We ran r2SCAN+rVV10 on V2Mo2SeTe7 (space group P3m1) and found that its computed electronic band gap is 0.0 eV.
We ran HSE12s on GaCu2Ag (space group P4/mmm) and found that its min. optical phonon freq. at Γ (imag. as negative) is 70.01 cm⁻¹.